DFT results

Q: What does DFT (r2SCAN) give for ZnMgY2 in No. 123?
A: The theoretical band gap is 0.00 eV.

Task: estimate the hybrid DFT (HSE06) result for HgYRbS3 in No. 63.
Answer: theoretical band gap 2.96 eV

Task: estimate the hybrid DFT (HSE06) result for C34H30N4S2 in No. 2.
Answer: theoretical band gap 0.81 eV

Task: estimate the hybrid DFT (HSE06) result for AgZn2Cl5 in Cmcm.
Answer: theoretical band gap 4.52 eV

Q: What does DFT (r2SCAN) give for Ce5NaS8 in No. 82?
A: The theoretical band gap is 0.78 eV.

Task: estimate the hybrid DFT (HSE06) result for Bi3Sr2BaNa3 in No. 38.
Answer: theoretical band gap 0.89 eV

Q: What does DFT (r2SCAN) give for RuFeSb4 in No. 10?
A: The theoretical band gap is 0.00 eV.

Q: What does hybrid DFT (HSE06) give for CH5N5O6PbS in No. 2?
A: The theoretical band gap is 3.95 eV.

Q: What does DFT (r2SCAN) give for HfFeCo2B in P4/mmm?
A: The theoretical band gap is 0.00 eV.

Q: What does DFT (r2SCAN) give for AlZn5Au4 in No. 12?
A: The theoretical band gap is 0.00 eV.

Q: What does hybrid DFT (HSE06) give for AuRhSb4 in No. 14?
A: The theoretical band gap is 0.00 eV.

Q: What does DFT (r2SCAN) give for Ir2Hf in No. 12?
A: The theoretical band gap is 0.00 eV.